Calculated properties

1. HfO2 [Pca21], vacancy of O next to a vacancy of O, in its lowest form at each charge: r2SCAN (remark: the pair may not be bound; a doubtful electronic state; not checked against measurements) lowest principal value of the elastic dipole (positive if it expands the crystal) (charge +2, Fermi level at the valence band top) -3.0 eV, middle principal value of the elastic dipole (positive if it expands the crystal) (charge +2, Fermi level at the valence band top) -1.2 eV, highest principal value of the elastic dipole (positive if it expands the crystal) (charge +2, Fermi level at the valence band top) 1.0 eV
2. 4H-SiC [P63mc], F on C's site next to P on C's site, in its lowest form at each charge: DD-r2SCAN (remark: not checked against measurements) lowest principal value of the elastic dipole (positive if it expands the crystal) (charge +2, Fermi level at the valence band top) 8.8 eV, middle principal value of the elastic dipole (positive if it expands the crystal) (charge +2, Fermi level at the valence band top) 19.3 eV, highest principal value of the elastic dipole (positive if it expands the crystal) (charge +2, Fermi level at the valence band top) 37.8 eV
3. Si, defect pair of an interstitial N atom and an interstitial O atom, lowest-energy structure taken separately for each charge: HSE06 lowest principal value of the elastic dipole (positive if it expands the crystal) (charge -1, Fermi level at the valence band top) -3.3 eV, middle principal value of the elastic dipole (positive if it expands the crystal) (charge -1, Fermi level at the valence band top) 4.2 eV, highest principal value of the elastic dipole (positive if it expands the crystal) (charge -1, Fermi level at the valence band top) 20.9 eV
4. AlN, As dopant on a N site, lowest-energy structure taken separately for each charge: HSE06 (remark: not checked against measurements) lowest principal value of the elastic dipole (positive if it expands the crystal) (charge +1, Fermi level at the valence band top) 20.8 eV, middle principal value of the elastic dipole (positive if it expands the crystal) (charge +1, Fermi level at the valence band top) 22.3 eV, highest principal value of the elastic dipole (positive if it expands the crystal) (charge +1, Fermi level at the valence band top) 22.3 eV